{"compound": "HgZnSeTe", "space_group": "Pmm2", "system": "Bi substituting for Te, 1 in 8", "method": "LDA", "remark": "doubtful: it includes the strain energy of another functional's geometry", "energy of substitution [eV]": 1.47}
{"compound": "Al6PSb2As3", "space_group": "Pm, no. 6", "method": "PBEsol", "electron band mass [mₑ]": 0.18}
{"compound": "Sr3Sc2Cu2O5S2", "space_group": "I4/mmm, no. 139", "system": "neutral missing Cu atom, calculated in a cell of 28 atoms", "method": "PBEsol", "remark": "doubtful: the moment doesn't fit the electron count, so bands are partly filled on this k-mesh", "total spin moment ms of the cell [Bohr magnetons]": 0.689, "maximum atom-resolved spin moment [Bohr magnetons]": 0.105}
{"compound": "B20 NiSi", "space_group": "P213, no. 198", "measured": "NiSi (Pnma): formation enthalpy = -21.41 kcal/mol (298 K)", "method": "PBE", "remark": "doubtful: it includes the strain energy of another functional's geometry", "enthalpy of formation [eV/atom]": -0.37}